Simulation summary

When a 2D slab of Sb1 Sc1 Sn1 Te4 in R3m, No. 160 (1 monolayer) is calculated with vdW-DF2 (remark: doubtful), the ionization energy is 4.58 eV.